[DFT-r2SCAN] Sn2CaS3 (space group I4/mmm, No. 139), (110) surface, 5.7 Å film: electron affinity = 2.44 eV
[DFT-r2SCAN] Rb2LiCrI6 (space group P-3m1), (10-10) surface, 20.5 Å film: electron affinity = 4.15 eV
[HISS+SOC] HfSnGe2O8 (space group Cmmm), (010) surface, 9.9 Å film: electron affinity = 4.73 eV
[MS1] CsInBr3 (space group P-1), (010) surface, 22.5 Å film: electron affinity = 2.86 eV